Crystal & Symmetry & System & Functional & ρ$_{res}$ [uOhm cm] & ρ$_{res}$/c (c = defect concentration) [μΩ cm per % of sites] \\
\hline
Ta & Im$\bar{3}$m & random distribution of Cu on the Ta sublattice, 3.0 per 100 lattice sites, atoms at rest, averaged over directions & r²SCAN + Kubo-Greenwood on PBEsol geometries & 13.5 & 4.5 \\
RuAl & Pm$\bar{3}$m & random distribution of Ta on the Al sublattice, 11.8 per 100 lattice sites, or 24% of the Al sites, atoms at rest, averaged over directions & PBEsol + Kubo-Greenwood & 58.5 & 5.0 \\